Simulation summary

B3LYP-D4/C-PCM with 12 explicit outer waters gives [Ru(C₄H₃O₆)(OH)(H₂O)₂] in water (octahedral, triplet, ligand bound by 1 alcohol O and 2 carboxyl O, protonated at alcohol O; ligand, in any protonation state: L-tartrate) a mean bond length from Ru to the ligand's alcohol O of 1.919 Å, a mean bond length from Ru to the ligand's carboxyl O of 2.014 Å, a mean bond length from Ru to hydroxide of 1.902 Å, a mean bond length from Ru to water of 2.083 Å, a number of hydrogen bonds donated to the outer waters of 5 and a number of hydrogen bonds accepted from the outer waters of 6.